Computed values

| Crystal | Symmetry | Method | Result |
|---|---|---|---|
| W3Se5S | Cm | r2SCAN+D3(BJ) | D_calc 8.948 g/cm³; nearest-neighbor distance averaged over all atoms 2.474 Å; unit-cell parameter a 5.679 Å; b-axis length 9.836 Å; c lattice constant 6.768 Å; ∠(a, c) of the conventional cell 106.1 degrees |
| Ba-Sr-Au compound BaSrAu3 | Amm2, orthorhombic | r²SCAN | D_calc 9.308 g/cm³; nearest-neighbor distance averaged over all atoms 3.016 Å; unit-cell parameter a 4.696 Å; b-axis length 4.217 Å; c lattice constant 29.40 Å; average bond length from Ba to its 7 closest atoms 3.372 Å |
| Sr-La-Ag-Zn compound SrLa3Ag2Zn2 | Cm, monoclinic | PBEsol | D_calc 6.586 g/cm³; nearest-neighbor distance averaged over all atoms 3.002 Å; unit-cell parameter a 7.728 Å; b-axis length 9.468 Å; c lattice constant 6.306 Å; ∠(a, c) of the conventional cell 111.6 degrees |
| Hf-Ti-Co-Au compound Hf3Ti5Co4Au4 | Cm, monoclinic | r²SCAN | D_calc 11.55 g/cm³; nearest-neighbor distance averaged over all atoms 2.512 Å; unit-cell parameter a 10.85 Å; b-axis length 8.456 Å; c lattice constant 6.326 Å; ∠(a, c) of the conventional cell 117.1 degrees |
| Fe-Co-Ir compound Fe2Co3Ir7 | Cmmm, orthorhombic | r²SCAN | D_calc 17.18 g/cm³; nearest-neighbor distance averaged over all atoms 2.586 Å; unit-cell parameter a 5.313 Å; b-axis length 15.93 Å; c lattice constant 3.732 Å; average bond length from Fe to its 12 closest atoms 2.638 Å |
| BaSrTiRuO6 | F-43m | r²SCAN | D_calc 6.291 g/cm³; nearest-neighbor distance averaged over all atoms 2.136 Å; unit-cell parameter a 7.916 Å; average bond length from Sr to its 12 closest atoms 2.799 Å; average bond length from Ba to its 12 closest atoms 2.799 Å |
| Cs-Rb-Cu-Bi compound Cs3Rb2CuBi2 | R-3m, rhombohedral | HSE06 | D_calc 4.855 g/cm³; nearest-neighbor distance averaged over all atoms 3.390 Å; unit-cell parameter a 6.460 Å; c lattice constant 29.84 Å; average nearest-neighbor distance for bismuth atoms 2.600 Å |
| Sc-Ti-Ni-Pd compound Sc3TiNi2Pd2 | F222, orthorhombic | PBEsol | D_calc 6.675 g/cm³; nearest-neighbor distance averaged over all atoms 2.690 Å; average bond length from Pd to its 14 closest atoms 2.919 Å; average bond length from Ni to its 14 closest atoms 2.944 Å |
| aluminum gallium oxide AlGa3O4 | C2, monoclinic | PBEsol | D_calc 4.697 g/cm³; nearest-neighbor distance averaged over all atoms 1.916 Å; unit-cell parameter a 5.108 Å; b-axis length 8.256 Å; c lattice constant 5.111 Å; ∠(a, c) of the conventional cell 100.0 degrees |
| PtPd4Au4 | I4/mmm | r²SCAN | D_calc 16.14 g/cm³; nearest-neighbor distance averaged over all atoms 2.808 Å; unit-cell parameter a 8.551 Å; c lattice constant 3.965 Å; average bond length from Au to its 12 closest atoms 2.847 Å |
| Cs-Rb-Ni-Bi compound Cs3RbNi2Bi4 | Amm2, orthorhombic | r²SCAN | D_calc 6.144 g/cm³; nearest-neighbor distance averaged over all atoms 3.017 Å; unit-cell parameter a 6.731 Å; b-axis length 7.871 Å; c lattice constant 14.66 Å; average bond length from Cs to its 2 closest atoms 3.728 Å |
| In3Au3S3Te2Se | Cm, monoclinic | PBEsol | D_calc 6.835 g/cm³; nearest-neighbor distance averaged over all atoms 2.560 Å; unit-cell parameter a 7.503 Å; b-axis length 12.98 Å; c lattice constant 7.231 Å; ∠(a, c) of the conventional cell 109.5 degrees |